DFT results

formula; symmetry; case; method; remark; result
a free-standing (101) film of 6 cation layers cut from tetragonal (P42/nmc) Hf0.5Zr0.5O2; -; indexed on a 3.6 × 3.6 × 5.2 Å cell, Hf and Zr in alternate planes, bare, doped with 1 Y for Hf and 1 interstitial H per 45 Å² cell, dopants in the middle layers; one-shot HSE06 on r2SCAN+rVV10 orbitals and geometries; "not checked against measurements; the doped film is only metastable"; solution energy, taking up bixbyite Y₂O₃ and H₂O and giving off monoclinic HfO₂ 0.418 eV per Y
reaction Ru(MeCp)2* → Ru(cyclo[C(CH2)CHCHCHCH])(MeCp)* + H* on Ru(0001) precovered with 1.3 (MeCp) per nm²; -; A = 1.59 nm²; rev-vdW-DF2; this method missed its lab check on clean surfaces' barriers; "activation barrier relative to the adsorbed reactant 0.63 eV; ΔΔE_TS (covered − clean, each vs. gas phase) 0.50 eV"
wurtzite ZnO; P63mc; Sb on Zn's site, charge +2, 1 unpaired electron, no free-carrier scattering, 1e20 defects/cm³, averaged over directions; PBEsol (partly with r2SCAN force constants) + T-matrix and Boltzmann transport; "the same calculation in r2SCAN missed its lab check on dopants that give free carriers; the defect's scattering is probably a little low; leaves out scattering by the defect's spin or reorientation"; "κ_lat(200 K) 28.7 W/(m K); κ_lat(400 K) 17.2 W/(m K); κ_lat(600 K) 12.1 W/(m K)"
monoclinic hafnium(IV) oxide; -; Liᵢ-V_Hf associate, charge -1, atom: Hf with 6 O at 2.04 to 2.21 Å, 3.7 Å from the defect; r2SCAN ΔSCF; "such values missed their lab check, which had only other elements; the frozen core may make Hf's shifts 10 to 20% too large"; "Hf 4f XPS chemical shift relative to the defect-free host -0.08 eV; initial-state Hf 4f binding-energy shift with respect to the pristine crystal -0.09 eV; ΔEB(Hf 4f) due to final-state effects (vs. the pristine host) 0.01 eV"
quartz (silicon(IV) oxide); No. 154; Mg_Si-Ge_Si associate, charge -1, spin 1/2, about C1 symmetry, nucleus: Mg with 4 O at 1.83 to 1.97 Å, part of the defect, 1.97 Å from the atom with the most spin; hybrid DFT (HSE06); HSE06, which gave the structure, may spread the hole too far; "²⁵Mg NQCC 17.4 MHz; η_EFG 0.74; net spin within the atom's Voronoi cell -0.009 electrons; l = 0 projected spin population in the atom's PAW sphere -0.002 electrons; site-projected net spin of p character (PAW sphere) -0.002 electrons; d contribution to the site's PAW-sphere spin magnetisation -0.001 electrons"
a shorted capacitor of tetragonal (P4mm) PbZr0.5Ti0.5O3 (001) between Cu(001) electrodes; -; 16 cation planes thick, ending in (Zr,Ti)O2 below and PbO above, ordered alloy, fcc Cu strained to fit the film, single domain, polarized toward the top interface; r2SCAN+rVV10; not checked against measurements; "out-of-plane zero-field polarization of the structure at the film center 82.0 μC/cm²; D (mid-film) 81.2 μC/cm²; strain normal to the interface at the film's mid-thickness, taking bulk with the same in-plane lattice as zero -0.1 %; mean out-of-plane polar cation–anion displacement δz in the bulk crystal 0.42 Å"
bare Pt(111); -; "N atom (in C6H18N3Si; bonded to 2 C and Si) of reacted SiH(NMe2)3 (split into C6H18N3Si (on Pt) and H (on Pt)), coverage 0.94 per nm²"; r2SCAN+rVV10; other products may be lower; "r(N-C) 1.45 Å; r(N-Si) 1.72 Å; height relative to the topmost heavy atom of the surface before adsorption 3.6 Å"
aluminium nitride (AlN); -; Nᵢ-B_Al associate, charge +2, spin 1/2, about Cs symmetry, nucleus: Al with 4 N at 1.85 to 1.90 Å, 2.6 Å from the atom with the most spin; hybrid DFT (HSE06); -; "²⁷Al quadrupolar coupling constant 7.41 MHz; η_EFG 0.04; net spin within the atom's Voronoi cell 0.004 electrons; site-projected net spin of p character (PAW sphere) -0.001 electrons; d contribution to the site's PAW-sphere spin magnetisation 0.001 electrons"
interstitial H near the interface of SiO2 on relaxed Si0.5Ge0.5(001); -; 8.6 Å from interface 1 inside Si₀.₅Ge₀.₅, charge-dependent bonding: 2 Si at +1, 1 Si at -1; hybrid DFT (HSE06); "one site in one model; shallow levels aren't counted"; "lowest-energy charge state with the Fermi level at the Si₀.₅Ge₀.₅ valence band edge 1 e; stable defect charge state at EF = EC of Si₀.₅Ge₀.₅ -1 e"
a-Zr₂Al₂O₇; -; reaction Al-O + H2 → Al-H + H-O of one molecule with one Al-O bond, one reaction site chosen for a low transition state: 1.86 Å bond, attacked Al 5-fold coordinated by O, leaving O linked to 2 Al and 2 Zr, making angles of 90°, 132° and 140° with the bond; r2SCAN+rVV10; "not checked against measurements; a learned potential made the glass; the search is unsure in glasses with a metal"; relative energy ΔE of the reactant complex (free gas + empty glass = 0) 0.94 eV
a shorted capacitor of wurtzite Al0.67Sc0.33N (0001) between Ru-ended RuAl(001) electrodes; -; 8 cation planes thick, ordered alloy with zigzag chains of the rarer cation, CsCl-type RuAl strained to fit the film, abrupt single-domain model, polarized from bottom to top, with one N moved from the film's outermost layer into the electrode at the top interface, one per 83 Å², neutral cell, planes counted from the interface that the polarization points away from; r2SCAN+rVV10; "not checked against measurements; the electrode is strained by up to 5.5%"; "DOS at the Fermi level in cation layer 7 0.0088 per eV per cation; DOS at the Fermi level in cation layer 8 0.034 per eV per cation"
gaseous Fe(iPr-amd)2; -; name: bis(N,N'-diisopropylacetamidinato)iron; B2GP-PLYP-D3(BJ)//ωB97X-D3(BJ); not checked against measurements; "vertical ionization energy 6.29 eV; ionization energy (adiabatic) 6.03 eV"
InGaZnO4; P2/m; N on O's site next to Zn on Ga's site, with its cations ordered, on the O site with 2 Ga + 2 Zn neighbours at a mean 2.03 Å, net spin 1 μB at charge -1 and 0 μB at charge -2; HISS; "the pair isn't bound at some charges; such values missed their lab check"; "vertical optical ionization energy, electron to the conduction band, initial charge state -2 2.03 eV; vertical emission energy for radiative hole capture at charge state -2 2.02 eV"
Al₂O₃ on InGaZnO₄ (both amorphous); -; "Ga atom (bonded to 1 H at 1.70 Å and 4 O at 1.88 to 1.95 Å; bonded to the added H; 0.8 Å into the amorphous InGaZnO4 from the interface) at an O vacancy with added 2 H (charge +2; 1.7 Å into the amorphous InGaZnO4 from the interface) in a stack"; PBEsol ΔSCF on HSE06 geometries; "atoms' shifts narrowly missed their lab check; one small model of the interface"; "Ga 2p chemical shift relative to the same atom in the absence of the defect 0.62 eV; initial-state Ga 2p binding energy shift relative to the same atom in the defect-free structure 0.88 eV; contribution of final-state screening to the gallium 2p XPS shift compared with the same atom without the defect -0.26 eV"
hafnium(IV) silicate (HfSiO₄); No. 141; Niᵢ; hybrid DFT (HSE06); "a lower state may be missing; less sure for a partly filled d or f shell; a charge may not be stable; the host's gap may be too narrow; this method missed its lab check"; "ε(3+/2+) − Ev 0.27 eV; Ec − ε(3+/2+) 6.98 eV"
beta-gallium sesquioxide; -; Mg_Ga-Mg_Ga associate, charge 0, spin 1, on the Ga site with 4 O at a mean 1.84 Å and the Ga site with 6 O at a mean 2.00 Å, about C1 symmetry, nucleus: Mg with 4 O at 1.87 to 1.99 Å, part of the defect, 1.97 Å from the atom with the most spin; PBEsol on HSE06 geometries; the isotropic part lacks core polarization; "²⁵Mg Fermi contact term a_iso 2.50 MHz; ²⁵Mg axial hyperfine parameter b (A∥ = a + 2b) 0.09 MHz"